Formula & Symmetry & Theory & DOS(E_F) [per eV per atom] \\
\hline
LaYGa3 & Cmcm & r²SCAN & 0.39 \\
GaV2S4 & Imm2 & r²SCAN & 0.20 \\
IrGe & P63/mmc & r²SCAN & 0.34 \\
Ni2Ga & C2/m & r²SCAN & 0.45 \\
CaMnB4 & Cmmm & r²SCAN & 0.12 \\
BaAu6Si2 & P4/mmm & r²SCAN & 0.24 \\
Nb4NiGa & P4/mcc & r²SCAN & 0.76 \\
YV2Fe5Co5 & Imm2 & r²SCAN & 0.84 \\